Within PBEsol, Ag<sub>i</sub> in hexagonal La<sub>2</sub>O<sub>3</sub> (P-3m1) (in the lowest form on its migration path) (remark: not checked against measurements) is found to have a min eig(P<sub>ij</sub>), elastic dipole tensor, q = +1, E<sub>F</sub> − E<sub>VBM</sub> = 0 (positive for expansion) of 8.0 eV, an intermediate principal value of the elastic dipole tensor (positive = expansive) for charge state +1, Fermi level at the VBM of 9.3 eV and a P<sub>max</sub>(q = +1, E<sub>F</sub> = E<sub>VBM</sub>), largest eigenvalue of the elastic dipole tensor (positive = expansion) of 9.3 eV.

Within HSE06, N<sub>i</sub> in monoclinic HfO<sub>2</sub> (P2<sub>1</sub>/c) (in its lowest form at each charge) (remark: not checked against measurements) is found to have a min eig(P<sub>ij</sub>), elastic dipole tensor, q = +3, E<sub>F</sub> − E<sub>VBM</sub> = 0 (positive for expansion) of 5.9 eV, an intermediate principal value of the elastic dipole tensor (positive = expansive) for charge state +3, Fermi level at the VBM of 13.9 eV and a P<sub>max</sub>(q = +3, E<sub>F</sub> = E<sub>VBM</sub>), largest eigenvalue of the elastic dipole tensor (positive = expansion) of 17.9 eV.

Within r2SCAN, Rh on Al's site in alpha-Al2O3 (R-3c) (in its lowest form at each charge) (remark: not checked against measurements) is found to have a lowest eigenvalue of the elastic dipole tensor in charge state 0 (positive for lattice expansion) of 8.6 eV, an intermediate eigenvalue of the elastic dipole tensor in charge state 0 (positive for lattice expansion) of 9.4 eV and a largest principal value of the elastic dipole tensor in charge state 0 (positive for lattice expansion) of 9.4 eV.

Interstitial C in β-Si3N4 (P63/m) (in the lowest form on its migration path) was studied in r2SCAN (remark: not checked against measurements), where its min eig(P<sub>ij</sub>), elastic dipole tensor, q = -2, E<sub>F</sub> − E<sub>VBM</sub> = 0 (positive for expansion) equals -4.5 eV, its intermediate principal value of the elastic dipole tensor (positive = expansive) for charge state -2, Fermi level at the VBM equals 23.2 eV and its P<sub>max</sub>(q = -2, E<sub>F</sub> = E<sub>VBM</sub>), largest eigenvalue of the elastic dipole tensor (positive = expansion) equals 26.2 eV.

Within r2SCAN, N on O's site next to a vacancy of Ga in InGaZnO4 (P2/m) (with its cations ordered, in its lowest form at each charge) (remark: the pair may not be bound; the supercell may bias an open shell's anisotropy; not checked against measurements) is found to have a min eig(P<sub>ij</sub>), elastic dipole tensor, q = -3, E<sub>F</sub> − E<sub>VBM</sub> = 0 (positive for expansion) of 0.9 eV, an intermediate principal value of the elastic dipole tensor (positive = expansive) for charge state -3, Fermi level at the VBM of 10.1 eV and a P<sub>max</sub>(q = -3, E<sub>F</sub> = E<sub>VBM</sub>), largest eigenvalue of the elastic dipole tensor (positive = expansion) of 17.0 eV.

An O<sub>i</sub>-O<sub>i</sub> pair in HfZrO<sub>4</sub> (Pc) (an ordered alloy, in its lowest form at each charge) was studied in HSE06 (remark: not checked against measurements), where its min eig(P<sub>ij</sub>), elastic dipole tensor, q = +2, E<sub>F</sub> − E<sub>VBM</sub> = 0 (positive for expansion) equals 12.9 eV, its intermediate principal value of the elastic dipole tensor (positive = expansive) for charge state +2, Fermi level at the VBM equals 23.3 eV and its P<sub>max</sub>(q = +2, E<sub>F</sub> = E<sub>VBM</sub>), largest eigenvalue of the elastic dipole tensor (positive = expansion) equals 35.3 eV.

Os<sub>Si</sub> in 4H-SiC (in its lowest form at each charge) was studied in HSE06 (remark: not checked against measurements), where its lowest eigenvalue of the elastic dipole tensor in charge state 0 (positive for lattice expansion) equals 8.6 eV, its intermediate eigenvalue of the elastic dipole tensor in charge state 0 (positive for lattice expansion) equals 8.6 eV and its largest principal value of the elastic dipole tensor in charge state 0 (positive for lattice expansion) equals 9.1 eV.

A H<sub>i</sub>-N<sub>i</sub> pair in GaN (in its lowest form at each charge) was studied in DD-r2SCAN (remark: not checked against measurements), where its lowest eigenvalue of the elastic dipole tensor in charge state 0 (positive for lattice expansion) equals 12.6 eV, its intermediate eigenvalue of the elastic dipole tensor in charge state 0 (positive for lattice expansion) equals 14.1 eV and its largest principal value of the elastic dipole tensor in charge state 0 (positive for lattice expansion) equals 25.7 eV.